First-principles data

iridium(IV) fluoride (Fdd2), -1% (100) biaxial strain by MACE-MPA-0 (machine-learned potential) (remark: doubtful: it relaxed to a cell whose proportions differ from the given one's by over 8%) => E$_{strain}$ 0.294 meV atom⁻¹, half-trace of the in-plane stress tensor (compression negative) -0.340 GPa
Al$_2$In$_3$As$_2$Sb$_3$ (Cm), -2% (001) biaxial strain by PET-OMAD-S (machine-learned potential) => E$_{strain}$ 5.824 meV atom⁻¹, half-trace of the in-plane stress tensor (compression negative) -1.588 GPa